With DFT (r2SCAN), we obtain for IrPtRh4Ni2Al8 (Imm2) an E_f of -0.99 eV atom⁻¹.

Calculations on ordered EuLaSb0.75As0.25 (Amm2, orthorhombic) with DFT (r2SCAN) yield an E_f of -1.09 eV atom⁻¹.

Calculations on Ti4AlSiC2 (P-6m2, hexagonal) with MS-PBEl (remark: doubtful: it includes the strain energy of another functional's geometry) yield an E_f of -0.78 eV atom⁻¹.

With MS0, we obtain for TiTaCoSi2 (I-4m2, tetragonal) (remark: doubtful: it includes the strain energy of another functional's geometry) an E_f of -0.16 eV atom⁻¹.

Calculations on TaNbW6 (P4/mmm) with r2SCAN-L (remark: doubtful: it includes the strain energy of another functional's geometry) yield an E_f of -0.07 eV atom⁻¹.

Calculations on Cs2SnCl2At2 (I4/mmm) with DFT (PBEsol) yield an E_f of -1.39 eV atom⁻¹.

With DFT-LDA, we obtain for GaPbBi2 (Fm-3m, cubic) an E_f of 0.14 eV atom⁻¹.

With DFT-LDA, we obtain for Ca2Cu (Pnma) an E_f of -0.02 eV atom⁻¹.

Calculations on PtNb2Te6 (C2/m, monoclinic) with MS1 (remark: doubtful: it includes the strain energy of another functional's geometry) yield an E_f of -0.45 eV atom⁻¹.

With RPA@r2SCAN, we obtain for ZnTaVO6 (Cm, monoclinic) an E_f of -2.43 eV atom⁻¹.

With SCAN, we obtain for Y3PtCd2 (P-3m1) (remark: doubtful: it includes the strain energy of another functional's geometry) an E_f of -0.80 eV atom⁻¹.

With r2SCAN+D3(BJ), we obtain for C2H5F6N2As (P21/c, monoclinic) an E_f of -1.21 eV atom⁻¹.

Calculations on SrCaPd2Al4Si2 (C2) with r2SCAN-L (remark: doubtful: it includes the strain energy of another functional's geometry) yield an E_f of -0.57 eV atom⁻¹.

With DFT (r2SCAN), we obtain for Mo2Ge (P-31m, trigonal) an E_f of 0.40 eV atom⁻¹.

With rev-vdW-DF2, we obtain for Sc2CdGeO5 (P3m1) an E_f of -2.42 eV atom⁻¹.

Calculations on C13H17F2N5O2Pt (P-1, triclinic) with SevenNet-0+D3(BJ) (machine-learned potential) (remark: doubtful: it relaxed to a cell whose proportions differ from the given one's by over 8%) yield an E_f of -0.29 eV atom⁻¹.